Nb3Mo2N6 [P-6m2, No. 187] was studied in PBE, where its bulk modulus equals 322 GPa. Within r2SCAN, LiSr2NiO6 [Fm-3m, No. 225] is found to have an energy of formation of -1.72 eV/atom. Within PBEsol+U+V (U and V by linear response), Rb2CoF6 [Fm-3m, No. 225] (element: Co) is found to have a largest moment of an atom by PBEsol+U+V of 0.87 μB. Within r2SCAN, ZnS2O7 [C2, No. 5] is found to have an energy of formation of -1.42 eV/atom. Within r2SCAN with spin-orbit coupling, Cs2CdSn [Cmcm] is found to have an inversion energy by r2SCAN (negative if inverted) of 0.46 eV. Within PBE, AgCuF8 [C2/m, No. 12] is found to have a largest atomic moment of 0.86 μB and a magnetisation of 0.00 T. Lu2ThS4 [Cmmm] was studied in r2SCAN, where its density equals 7.30 g/cm³, its energy above competing phases equals 133 meV/atom, its cohesive energy equals 5.88 eV/atom and its states at Fermi level equals 0.35 per eV per atom. Pb2MgReO6 [Fm-3m, No. 225] was studied in r2SCAN, where its energy of formation equals -1.80 eV/atom. Pd2AsSe3 [P2_1, No. 4] was studied in r2SCAN, where its bulk modulus equals 96 GPa. PbPdPtO6 [R3, No. 146] was studied in r2SCAN+rVV10, where its volume equals 12.1 Å³/atom. Within r2SCAN+rVV10, Bi2MnGaO6 [Cm, No. 8] is found to have a density of 8.28 g/cm³ and a cohesive energy of 4.57 eV/atom. Ag2CoF5 [C2/c, No. 15] was studied in PBEsol, where its density equals 6.01 g/cm³. CsMnAu4 [P-6m2] was studied in r2SCAN, where its net moment equals 0.73 μB/atom. NaVMoCl6 [P312] was studied in r2SCAN+U+rVV10, where its largest atomic moment equals 2.50 μB and its magnetisation equals 0.31 T. Within r2SCAN+U, Sr6Ni2O9 [I4/m, No. 87] is found to have a net moment of 0.00 μB/atom. Within r2SCAN, CdGeN2 [Pna21] is found to have an energy of formation of -0.10 eV/atom. A (001) slab of Mn3SbN [P-4m2, No. 115] was studied in r2SCAN, where its surface energy equals 0.76 J/m2. LuCo5 [P6/mmm, No. 191] was studied in PBE, where its energy of formation equals -0.12 eV/atom. Within r2SCAN, Mn4Ni3Pt [I4/mmm, No. 139] is found to have an energy of formation of -0.39 eV/atom. Ba2YInS5 [Cmc2_1, No. 36] was studied in HSE06, where its calculated least direct gap equals 2.71 eV. Rb5Co2O7 [Cmce, No. 64] was studied in r2SCAN+U, where its energy of formation equals -1.30 eV/atom. Measurements on CoTiO3 (R-3) find a density of 4.986 g/cm³ (ilmenite type, 298 K, X-ray diffraction). CoTiO3 [R-3, No. 148] was studied in r2SCAN+U, where its density equals 4.97 g/cm³ and its energy above competing phases equals -1 meV/atom. URuGa5 [P4/mmm, No. 123] was studied in r2SCAN, where its largest atomic moment equals 2.23 μB, its magnetisation equals 0.00 T, its size of the spin polarisation at Fermi level equals 0.0 % and its lead of parallel spins over the best other order equals -156 meV per magnetic atom. Within r2SCAN+U+rVV10, Tl6VI8 [I4/mmm, No. 139] is found to have a density of 6.56 g/cm³ and an energy above competing phases of 112 meV/atom.